Calculated properties

Q: What does PBEsol give for the rock-salt chromium nitride(110) surface (7.2 Å film) (remark: not the ground state; doubtful)?
A: The density of states N(E) averaged over approximately E_F ± 0.2 eV is 0.935 states/eV per atom, the spin polarization near the Fermi level is 28.31 % and the max. atomic spin moment m_s is 2.099 Bohr magnetons.

Task: estimate the PET-OMAD-S (machine-learned potential) result for the CdAl5(001) surface (P2/m) (14.4 Å film).
Answer: surface energy γ 0.93 J/m2

Task: estimate the MACE-MPA-0+D3(BJ) (machine-learned potential) result for substitutional Se on the Br site (SeBr) in B2 potassium bromide (1 in 16).
Answer: substitutional energy 2.83 eV

Q: What does SCAN give for substitutional Cd on the Cu site (CdCu) in PtCuAl4 (P4/mmm) (1 in 4)?
A: The density of states N(E) averaged over approximately E_F ± 0.4 eV is 0.323 states/eV per atom.